First-principles data

Crystal, Space group, System, measured, Theory, Remark, Result
V₂ZnN(112̄0) surface, R3̄m, 8.6 Å film, -, optB88-vdW, -, work function 3.62 eV
CsRbSb₂S₄(100) surface, C2, 15.8 Å film, -, HSEsol, doubtful: it includes the strain energy of another functional's geometry, surface energy 0.17 J/m²
Zr₂AgIn(110) surface, P4/mmm, 8.8 Å film, -, r2SCAN meta-GGA, -, work function 3.87 eV
MoNi₆Al, P4/mmm, "neutral Mo-on-Al antisite (Mo_Al), 32-atom cell", -, r2SCAN+SOC, -, density of states within about 0.4 eV of the Fermi level 0.955 states/eV per atom
Mg₃PdAu(001) surface, Cmcm, 9.4 Å film, -, HSE06 hybrid DFT, -, computed band gap 0.00 eV
Sn₃PtS₇Te, R3m, "Bi substitutional on Sn (Bi_Sn), 1 in 6", -, r2SCAN meta-GGA, -, substitution energy 1.18 eV
Co2Cu2Al, I4/mmm, "(001) surface, 14.2 Å film", -, r2SCAN meta-GGA, -, magnetic moment 0.43 μB per atom
tetragonal GeO₂, -, "Rh substitutional on Ge (Rh_Ge), 1 in 8", -, HSE06 hybrid DFT, "doubtful: differences from other cells or methods may come from unequal k-meshes, smearings or other settings", largest spin moment on one atom 0.615 μB
In5Ga3Te8, I4/mmm, "neutral In vacancy (site 2 of 2), 32-atom cell", -, DFT-LDA, -, density of states within about 0.4 eV of the Fermi level 0.399 states/eV per atom
Ni₁₀Si₂SeS₃, Amm2, -, -, rev-vdW-DF2, -, formation energy -0.47 eV per atom
Sn₂Ge₃, I4₁, "neutral Ge-on-Sn antisite (Ge_Sn), 30-atom cell", -, TPSS, -, density of states within about 0.4 eV of the Fermi level 0.063 states/eV per atom
Pb₄SnS₅(110) surface, I4/m, 19.7 Å film, -, r2SCAN meta-GGA, -, surface energy 0.27 J/m²
PrCd₂, P6/mmm, -, -, HSE06 hybrid DFT, -, computed band gap 0.00 eV
Li₃Tl₂Br₅, C2/m, "neutral vacancy on the Br sublattice (V_Br) (site 1 of 3), 30-atom cell, from the pure elements", -, HSE06 hybrid DFT, doubtful: it includes the strain energy of another functional's geometry, formation energy 3.66 eV
AlHfNbO₆(100) surface, P4₂nm, 9.3 Å film, -, DFT (PBEsol), -, electron affinity 5.07 eV
Sr2CoWO6, I4/m, "(100) surface, 5.5 Å film", -, r2SCAN+rVV10, not the ground state, ionization energy 4.97 eV
In₄NAs₃, Amm2, "neutral vacancy on the As sublattice (V_As) (site 2 of 2), 32-atom cell, from the pure elements", -, HSE06 hybrid DFT, doubtful: it includes the strain energy of another functional's geometry, formation energy 1.38 eV
NbWS₄, Cm, "2D sheet, 2 layers", -, rev-vdW-DF2, -, computed band gap 0.00 eV
Co₂AlGe₂, P3̄m1, "neutral N in an interstitial position (Nᵢ), 30-atom cell", -, BEEF-vdW, "doubtful: the average over energy may be far from the value at the Fermi level itself, and can even change the other way", density of states within about 0.4 eV of the Fermi level 0.372 states/eV per atom
AgGaO₂, Pna2₁, "Zn substitutional on Ga (Zn_Ga), 1 in 8", "undoped AgGaO2 (β, cristobalite structure, Pna21): band gap = 2.18 eV", DD-r2SCANH, -, computed widest gap near the Fermi level 1.297 eV; computed gap between filled and empty levels 0.612 eV; net spin moment of the cell 1 μB; largest spin moment on one atom 0.311 μB
InAl4AsSb2P2, Imm2, -, -, r2SCAN meta-GGA, -, formation energy -0.43 eV per atom
LiAg3Cl4, I-42m, -, -, r2SCAN meta-GGA, -, onset of strong absorption (10 per μm) 4.899 eV; reflectance at 589 nm 9.797 %; refractive index at 589 nm 1.911; extinction coefficient at 589 nm 0.001; refractive index at 193 nm 2.230; extinction coefficient at 193 nm 0.350
PtNi₃(101̄0) surface, R3̄m, 5.3 Å film, -, BEEF-vdW, -, magnetic moment 0.66 μB per atom
Sr₂NbN₃(001) surface, C2/c, 12.5 Å film, -, DFT (PBEsol), -, computed band gap 1.90 eV